the reaction CH2CHCH* → CHCHCH* + H* on Co(0001)
functional: optB88-vdW//rev-vdW-DF2
remark: the same calculation in rev-vdW-DF2 missed its lab check
E<sub>TS</sub> − E<sub>IS</sub>, with the adsorbed reactant as initial state: 0.44 eV

the reaction CH3NC(CH3)(O)NCH3* → Me-amd* + O* on Rh(111), Me-amd: N,N'-dimethylacetamidinate
functional: rev-vdW-DF2
remark: this method missed its lab check
E<sub>TS</sub> − E<sub>IS</sub>, with the adsorbed reactant as initial state: 0.49 eV

reaction RuCl(CO)* → Ru(CO)* + Cl* on Ru/Si-terminated CsCl-type RuSi(110)
functional: RPBE//rev-vdW-DF2
E<sub>TS</sub> − E<sub>IS</sub>, with the adsorbed reactant as initial state: 0.83 eV

the reaction AlH(Me-amd)* → AlH* + Me-amd* on Ru(0001), Me-amd: N,N'-dimethylacetamidinate
functional: RPBE//rev-vdW-DF2
E<sub>TS</sub> − E<sub>IS</sub>, with the adsorbed reactant as initial state: 1.61 eV